Simulation summary

formula	symmetry	case	functional	result
VO2	Pca21	transition: Curie	r2SCAN+U fit to orders, mean field	mean-field Curie temperature from energy mapping 323 K
pyrochlore V2Lu2O7	Fd-3m, no. 227	-	r2SCAN+U+rVV10 fit to orders, mean field	mean-field Curie temperature from energy mapping 86 K
Mn3K2F12	R-3m, no. 166	transition: Curie	r2SCAN+U fit to orders, mean field	mean-field Curie temperature from energy mapping 343 K
Cs2Co2O5	P63	transition: Curie	r2SCAN+U fit to orders, mean field	mean-field Curie temperature from energy mapping 1939 K
FeBa2O4	Cmce, no. 64	-	r2SCAN+U fit to orders, mean field	mean-field Curie temperature from energy mapping 354 K
RbCrCl3	P3121	transition: Curie	r2SCAN+U fit to orders, mean field	mean-field Curie temperature from energy mapping 458 K
rhombohedral double perovskite OsCrSr2O6	-	transition: Curie	r2SCAN+U fit to orders	mean-field Curie temperature from energy mapping 827 K; Curie-Weiss temperature from energy mapping -1203 K; magnon bandwidth from energy mapping 167 meV
FeCsO2	P6_3mc, no. 186	transition: Curie	r2SCAN+U fit to orders, mean field	mean-field Curie temperature from energy mapping 1404 K
V2ScMgO6	P1, no. 1	-	r2SCAN+U fit to orders, mean field	mean-field Curie temperature from energy mapping 145 K
Mn7SiO12	P4_2/nmc, no. 137	transition: Curie	r2SCAN+U fit to orders	mean-field Curie temperature from energy mapping 368 K; Curie-Weiss temperature from energy mapping 355 K; magnon bandwidth from energy mapping 81 meV; D_sw (energy-mapping method) 79 meV Å²
manganese dibromide (MnBr2)	P-3m1, no. 164	transition: Curie	r2SCAN+rVV10 fit to orders, mean field	mean-field Curie temperature from energy mapping 167 K
VMgF6	P-1, no. 2	-	r2SCAN+U fit to orders, mean field	mean-field Curie temperature from energy mapping 3 K
Fe2Tl3Cl9	P6_3mc, no. 186	transition: Curie	r2SCAN+U+rVV10 fit to orders	mean-field Curie temperature from energy mapping 267 K; Curie-Weiss temperature from energy mapping -353 K; magnon bandwidth from energy mapping 26 meV
VFeNiO4	Imma, no. 74	transition: Curie	r2SCAN+U fit to orders	mean-field Curie temperature from energy mapping 563 K; Curie-Weiss temperature from energy mapping -624 K; magnon bandwidth from energy mapping 123 meV; D_sw (energy-mapping method) 1586 meV Å²
CsVS2O8	P-3, no. 147	-	r2SCAN+U fit to orders, mean field	mean-field Curie temperature from energy mapping 4 K
perovskite TiYO3	Pnma, no. 62	transition: Curie	r2SCAN+U fit to orders, mean field	mean-field Curie temperature from energy mapping 76 K